According to DFT (PBEsol), HfZr2C2 (C2/m) (remark: doubtful: it relaxed to a cell whose proportions differ from the given one's by over 8%) has a density of states within about 0.4 eV of the Fermi energy of 0.440 states/eV per atom.
At the HISS+SOC level, Al2 Ba1 Cd3 Si2 Sr1 Zn1 (P1) shows a density of states within about 0.4 eV of the Fermi energy of 0.219 states/eV per atom and a mixing enthalpy with respect to C2 Sr2ZnCd3Al2Si2 and C2 Ba2ZnCd3Al2Si2 of 3.750 meV per atom.
At the DFT (PBEsol) level, Ag4 In1 Sb4 Sn3 (Pm) (remark: doubtful: the k-mesh, or the interpolation on it, may be too coarse) shows a density of states within about 0.4 eV of the Fermi energy of 0.417 states/eV per atom and a highest zone-center phonon frequency of the computed cell of 159.4 cm⁻¹.
According to vdW-DF-cx, Sn2 Y1 Zr1 (Pm) has a density of states within about 0.4 eV of the Fermi energy of 0.452 states/eV per atom.
According to r2SCAN+rVV10, C1 N5 Ti6 (R32) has a density of states within about 0.4 eV of the Fermi energy of 0.535 states/eV per atom, a spin polarisation near the Fermi level of 45.73 % and a max. atomic spin moment m_s of 0.397 μB.
At the r2SCAN meta-GGA level, Au1 La2 (Pnnm) (keeping the La2Ir lattice) shows a density of states within about 0.4 eV of the Fermi energy of 1.439 states/eV per atom, a Drude ħω_p (rms average over x, y and z) of 2.693 eV and a ρ × λ (directional average) of 19.93 10⁻¹⁶ Ω m².
At the MS0 level, SrYPt2Zn (F222) shows a density of states within about 0.4 eV of the Fermi energy of 0.498 states/eV per atom.
At the DFT (PBEsol) level, Ag4 Pd5 (I4/mmm) shows a density of states within about 0.4 eV of the Fermi energy of 0.698 states/eV per atom, a shear modulus (VRH average) of 54.24 GPa, a Hill-averaged Young's modulus of 146.5 GPa, a C11 of 252.2 GPa, a C12 of 94.87 GPa and a C13 of 142.1 GPa.
At the rVV10 level, Cd1 Mn1 Sn1 (P4/nmm) (remark: not the ground state) shows a density of states within about 0.4 eV of the Fermi energy of 0.730 states/eV per atom and a max. atomic spin moment m_s of 3.337 μB.
According to BEEF-vdW, Ag1 C1 Cu1 Y2 (P4/mmm) has a density of states within about 0.4 eV of the Fermi energy of 0.688 states/eV per atom.
At the r2SCAN+rVV10+SOC level, Bi3 Cd3 Ga3 S2 Se1 (Cm) shows a density of states within about 0.4 eV of the Fermi energy of 0.038 states/eV per atom.
At the r2SCAN meta-GGA level, Au5 Ta1 (Amm2) shows a density of states within about 0.4 eV of the Fermi energy of 0.372 states/eV per atom.
At the DFT-LDA level, C2 Ti3 Zn1 (P6_3/mmc) shows a density of states within about 0.4 eV of the Fermi energy of 0.541 states/eV per atom.
According to MS2, Ga1 N2 Zn1 (P-4m2) has a density of states within about 0.4 eV of the Fermi energy of 0.455 states/eV per atom.
According to r2SCAN meta-GGA, Cu1 Pd1 (R-3m) has a density of states within about 0.4 eV of the Fermi energy of 1.002 states/eV per atom.
At the BEEF-vdW level, Ag1 Au2 Cu1 In8 (I4/mmm) shows a density of states within about 0.4 eV of the Fermi energy of 0.380 states/eV per atom and a mixing enthalpy with respect to P4/mmm AuCuIn4 and P4/mmm AuAgIn4 of 0.990 meV per atom.
At the r2SCAN meta-GGA level, C2 S1 Ta3 (P6_3/mmc) shows a density of states within about 0.4 eV of the Fermi energy of 0.323 states/eV per atom.
At the DFT-LDA level, Co1 Fe6 Ni2 Pd3 (C2/m) shows a density of states within about 0.4 eV of the Fermi energy of 1.004 states/eV per atom, a spin polarisation near the Fermi level of -29.44 % and a max. atomic spin moment m_s of 2.606 μB.
According to optB86b-vdW, Hf1 Se4 Sn2 Te4 Zr1 (C2/m) has a density of states within about 0.4 eV of the Fermi energy of 0.216 states/eV per atom.
At the HSE12 level, fluorite-type AuIn2 shows a density of states within about 0.4 eV of the Fermi energy of 0.280 states/eV per atom.
At the r2SCAN meta-GGA level, Sc2SeS (R3m) shows a density of states within about 0.4 eV of the Fermi energy of 0.325 states/eV per atom.
According to r2SCAN meta-GGA, PbGe9Si2 (P3m1) has a density of states within about 0.4 eV of the Fermi energy of 0.119 states/eV per atom.
According to DFT (PBEsol), AlNi (Cmmm) has a density of states within about 0.4 eV of the Fermi energy of 0.403 states/eV per atom and a highest zone-center phonon frequency of the computed cell of 407.9 cm⁻¹.
At the SOGGA11 level, La1 Mg1 O1 Sc1 Zr1 (Pmmm) shows a density of states within about 0.4 eV of the Fermi energy of 0.775 states/eV per atom.